Computed values

CdP$_{2}$O$_{6}$ (space group #15) by an optimally tuned hybrid (PBE-based, with a spin-orbit correction) => theoretical E$_{g}$,dir − E$_{g}$,fund (OT hybrid functional) 0.00 eV
GeO(SO4) (space group C2/c) by an optimally tuned hybrid (PBE-based, with a spin-orbit correction) => theoretical E$_{g}$,dir − E$_{g}$,fund (OT hybrid functional) 0.12 eV
SrCa4O5 (space group R-3m), permittivity: HSE06 by an optimally tuned hybrid (PBE-based, from HSE06's permittivity, with a spin-orbit correction) => theoretical E$_{g}$,dir − E$_{g}$,fund (OT hybrid functional) 0.36 eV
ScO(OH) (space group #36) by an optimally tuned hybrid (PBE-based) => theoretical E$_{g}$,dir − E$_{g}$,fund (OT hybrid functional) 0.00 eV, short-range HFX fraction α$_{SR}$ (tuned) 33.8 %, spread of the Wannier function used for tuning 1.70 Å²
YSF (space group P63mc) by an optimally tuned hybrid (PBE-based, with a spin-orbit correction) => theoretical E$_{g}$,dir − E$_{g}$,fund (OT hybrid functional) 0.85 eV
MgO (space group Fm-3m) by an optimally tuned hybrid (PBE-based) => theoretical E$_{g}$,dir − E$_{g}$,fund (OT hybrid functional) 0.00 eV, short-range HFX fraction α$_{SR}$ (tuned) 34.4 %, spread of the Wannier function used for tuning 0.88 Å²
NaYO$_{2}$ (space group #166) by an optimally tuned hybrid (PBE-based, with a spin-orbit correction) => theoretical E$_{g}$,dir − E$_{g}$,fund (OT hybrid functional) 0.00 eV